We ran r2SCAN+rVV10//rev-vdW-DF2 on CHCHCHCHCH on the (111) surface of rhodium (remark: the same calculation in rev-vdW-DF2 missed its lab check; the slab's lower magnetic state isn't used) and found that its formation energy w.r.t. CH4(g) + H2(g) is 4.32 eV.